r²SCAN+rVV10 predicts that Fm-3m SrF2(110) on F-43m TiNiSn(110) has a work of separation of 1.12 J/m², a shortest distance across of 1.96 Å and an interface dipole of -1.78 eV.
r²SCAN+rVV10 gives molybdenum diselenide (0001) with a tungsten disulfide (0001) overlayer a work of separation of 0.356 J/m², a shortest distance across of 3.67 Å and an interface dipole of 0.0383 eV.
r²SCAN+rVV10 gives bismuth telluride (0001) with a zinc telluride (111)B overlayer a work of separation of 0.341 J/m², a shortest distance across of 2.72 Å and an interface dipole of 1.42 eV.
r²SCAN+rVV10 gives Pnma Li3PO4(100) on C2/c LuNbO4(110) a work of separation of 1.06 J/m², a shortest distance across of 1.88 Å and an interface dipole of -0.291 eV.